1. Sr3ScP3 in P21/c, Tb on Sr's site, site 4e at 0.31 0.74 0.79: r2SCAN+rVV10 with HSE06 band edges (remark: further charges may be stable) number of unpaired non-4f electrons (q = +1) 0.00, number of unpaired non-4f electrons (q = 0) 1
2. BaTi₂O₅ (barium dititanate) in Pnma, Pm-on-Ba substitution: r2SCAN with HSE06 band edges (remark: further charges may be stable) number of unpaired non-4f electrons (q = +1) 0.00, number of unpaired non-4f electrons (q = 0) 1
3. Er₂HfS₅ in Pnma, Mg-on-Er substitution: r2SCAN with HSE06 band edges (remark: further charges may be stable) number of unpaired non-4f electrons (q = 0) 1, number of unpaired non-4f electrons (q = -1) 0.00
4. Ca₂O₄Pd in Pbam, Nd-on-Ca substitution: r2SCAN with HSE06 band edges (remark: further charges may be stable) number of unpaired non-4f electrons (q = +1) 0.00, number of unpaired non-4f electrons (q = 0) 1